Computed values

crystal; system; method; remark; result
zinc blende ZnS; antisite S on the Zn sublattice (SZn), charge +2, atom: S with 3 S at 1.99 to 2.45 Å, part of the defect; r2SCAN ΔSCF; such values missed their lab check, which had only other elements; "change in sulfur 2p binding energy from its perfect-crystal value 2.23 eV; initial-state term of ΔE_B(S 2p) (defective minus perfect crystal) 2.34 eV; screening contribution to the S 2p binding-energy shift with respect to the pristine crystal -0.11 eV"
1L WS2 covered by amorphous HfO2; "S atom (bonded to 3 W at 2.38 to 2.39 Å; 3.0 Å from the defect's centre; 1.6 Å into the monolayer WS2 from the interface) at an O dangling bond (backed by two Hf) with Cl in place of the O (charge 0; 1.0 Å into the amorphous HfO2 from the interface) in a stack"; r2SCAN ΔSCF on HSE06+D3(BJ) geometries; "atoms' shifts narrowly missed their lab check; one small model of the interface"; S 2p CLS referenced to the mean line inside the monolayer WS2 without the defect -0.10 eV